First-principles data

At the r²SCAN level, CuFeHf4 (P4/mmm) shows a states at Fermi level with spin-orbit coupling of 0.71 per eV per atom and a cohesive energy with spin-orbit coupling of 5.51 eV/atom.

At the r2SCAN+rVV10 shifted to the HSE06 gap level, C11H11NO4 (P2_1) shows an onset of direct absorption at 1 per μm of 5.40 eV, a calculated onset above band gap of 0.05 eV, an onset of direct absorption at 10 per μm of 5.44 eV, a direct absorption at 589 nm of 0.00 per μm and an efficiency of an ideal solar cell 0.5 μm thick by direct absorption of 0.0 %.

At the r²SCAN level, ordered In0.5Al0.5F3 (R-3) shows a quadrupole coupling size (Al) of 0.435 MHz, a highest NQR line (Al) of 0.131 MHz, a field gradient Vzz (F) of 11.7 ×10²¹ V/m² and a field gradient's asymmetry (F) of 0.23.

At the r2SCAN+rVV10 level, C13H9ClCu2N4 (P-1) shows an energy above hull of 244 meV/atom, a cohesive energy of 5.16 eV/atom and a density of 2.08 g/cm³.

At the r²SCAN level, Mn6Sn6Y (P6/mmm) shows an electrons per atom (filled shells, Sn 5p) of 3.0 and a band centre from the Fermi level (filled shells, Sn 5p) of -3.26 eV.

At the HSE06 level, ZnSn(SO4)2 (R-3) shows a calculated least direct gap of 6.07 eV, a calculated band gap with spin-orbit coupling of 5.51 eV and a calculated least direct gap with spin-orbit coupling of 5.98 eV.

At the r²SCAN level, Ca2MnRh2 (C2/c) shows a quadrupole coupling size (Mn) of 38.7 MHz, a highest NQR line (Mn) of 11.1 MHz, a field gradient Vzz (Rh) of -6.12 ×10²¹ V/m² and a field gradient's asymmetry (Rh) of 0.28.

According to r²SCAN, Ca2Ga7Pd (P-4m2) has an absorption of a small sphere in water (400 to 700 nm) of 12 μm²/μm³ and an absorption of a small sphere in water (700 to 1350 nm) of 5.7 μm²/μm³.

At the r2SCAN+rVV10 level, BiLa4NSe2 (Cmcm) shows an interband ε2 (0.5 eV) of 38, an interband ε2 (0.75 eV) of 10, an interband ε2 (1 eV) of 8.3, an interband ε2 (1.25 eV) of 5.9, an interband ε2 (1.5 eV) of 4.3 and an interband ε2 (2 eV) of 5.6.

According to r²SCAN, La2Rh3PtGe4 (P-4m2) has a mean Bader charge (La) of 1.60 e, a mean Bader charge (Rh) of -0.82 e, a mean Bader charge (Pt) of -0.95 e and a mean Bader charge (Ge) of 0.05 e.

According to r²SCAN, AuNb6Pt (Pm-3) has an elastic constant (C11) of 383 GPa, an elastic constant (C12) of 117 GPa and an elastic constant (C44) of 57.6 GPa.

According to r²SCAN, Ag6CaLa2 (P6/mmm) (remark: metallic, and in good metals electrons carry most of the heat) has a bulk over shear modulus of 3.88, a longitudinal sound speed of 3.16 km/s, a transverse sound speed of 1.38 km/s, a mean sound speed of 1.56 km/s, a Debye temperature of 160 K and a minimum lattice thermal conductivity of 0.39 W/(m K).